crystal	space group	method	result
ZnVAs₂O₇	#14	r2SCAN+U	electron density of states mass 6.9 m_e; effective density of conduction states at 300 K 4.5e+20 per cm³; distance to the next conduction band of its spin 0.00 eV; distance to the conduction bottom of the other spin 0.59 eV; hole mass 10 m_e; hole density of states mass 8.5 m_e
SmNiSi2	Cmcm	r2SCAN meta-GGA	colour CIELAB (L*) 75; colour CIELAB (a*) 1; colour CIELAB (b*) 3; colour CIELAB (C*) 3
Tl2Pb2Te3	C2/m	r2SCAN+rVV10 shifted to the HSE06 gap	refractive index at 589 nm (at 24° from c) 4.77; refractive index at 589 nm (at 23° from a) 6.25; refractive index at 589 nm (along b) 6.44
Ag5SbSe4	Cmc21	r2SCAN meta-GGA	field gradient Vzz (Sb) -23.0 ×10²¹ V/m²; field gradient's asymmetry (Sb) 0.20; quadrupole coupling size (Sb) 302 MHz; highest NQR line (Sb) 89.7 MHz
U2Pd2Sn	P4/mbm	r2SCAN meta-GGA	energy of formation -0.51 eV per atom
CaNi2B2	C2/c	r2SCAN meta-GGA	colour CIELAB (L*) 76; colour CIELAB (a*) 0.00; colour CIELAB (b*) 0.00; colour CIELAB (C*) 0.00
Au₃Sn₄	#12	r2SCAN meta-GGA	interband ε2 (0.5 eV) 91; interband ε2 (0.75 eV) 73; interband ε2 (1 eV) 58; interband ε2 (1.25 eV) 44; interband ε2 (1.5 eV) 37; interband ε2 (2 eV) 24
Hf₃NbSn₂C₂	#156	r2SCAN meta-GGA	bulk modulus 155 GPa
La₃Pd₄Ag₂	#12	r2SCAN meta-GGA	unscreened plasma energy of free electrons 3.13 eV; least unscreened plasma energy over polarisations 2.63 eV; lowest plasmon 10.18 eV; sunlight absorbed by an opaque piece 46 %; daylight through a 10 nm film 32 %; width of hyperbolic range 0.00 eV
Mg₅Rh₂Ag	#55	r2SCAN meta-GGA	field gradient Vzz (Rh) 1.14 ×10²¹ V/m²; field gradient's asymmetry (Rh) 0.51; field gradient Vzz (Ag) 5.01 ×10²¹ V/m²; field gradient's asymmetry (Ag) 0.52
Ta₃RuAl₂C	#227	r2SCAN meta-GGA	states at the Fermi level per eV per atom of its element (Ta 5d) 0.39; states at the Fermi level per eV per atom of its element (Ru 4d) 0.48; states at the Fermi level per eV per atom of its element (Al 3p) 0.10; states at the Fermi level per eV per atom of its element (C 2p) 0.041
Ru₂CuAl₃	#65	r2SCAN meta-GGA	mean Bader charge (Ru) -2.55 e; mean Bader charge (Cu) -0.85 e; mean Bader charge (Al) 1.98 e
CsBa₂Cr₂F₁₁	#139	r2SCAN+U shifted to the HSE06 gap	refractive index at long wavelengths 1.50; electronic permittivity 2.26; refractive index at 589 nm 1.51; birefringence at long wavelengths 0.006; birefringence at 589 nm 0.006; Abbe number 79
Sr16Ti8O31	P-1	r2SCAN+U	net moment 0.04 μB per atom
YIrSi	#62	r2SCAN meta-GGA	elastic constant (C44) 111 GPa; elastic constant (C55) 89.0 GPa; elastic constant (C66) 93.2 GPa
Mg3PdAl3Sn2	P-62m	r2SCAN meta-GGA	reflectance (450 nm) 65 %; reflectance (550 nm) 61 %; reflectance (633 nm) 69 %; reflectance (650 nm) 70 %
Y₃Fe₆CoNi₂	#166	r2SCAN meta-GGA	calculated band gap 0.00 eV
TlAg₂PdF₈	#65	r2SCAN meta-GGA	volume 15.6 Å³ per atom
parahopeite (Zn₃(PO₄)₂·4H₂O)	-	r2SCAN meta-GGA	hole mass (at 6° from a) 4.6 m_e; hole mass (at 19° from [01−1]) 13 m_e; hole mass (at 10° from [011]) 15 m_e
Ba₃Zn₂Bi₄	#12	r2SCAN+rVV10	states at the Fermi level per eV per atom of its element (Ba 5d) 0.11; states at the Fermi level per eV per atom of its element (Zn 3d) 0.005; states at the Fermi level per eV per atom of its element (Bi 6s) 0.007; states at the Fermi level per eV per atom of its element (Bi 6p) 0.25
La₄Au₂N	#139	r2SCAN meta-GGA	shear modulus 22.0 GPa; Young's modulus 59.9 GPa; Poisson ratio 0.36; density 8.30 g/cm³; hydrostatic bulk modulus 69.8 GPa; universal anisotropy index 0.51
La₂Rh₁₂Si₇	#174	r2SCAN meta-GGA	states at the Fermi level 0.33 per eV per atom
BaPdPtBi₂	#11	r2SCAN+rVV10	nearest neighbours (Pt–Bi) 2.77 Å; nearest neighbours (Pd–Bi) 2.78 Å; nearest neighbours (Ba–Pt) 3.26 Å
La₂MgGa	#63	r2SCAN meta-GGA	volume 27.9 Å³ per atom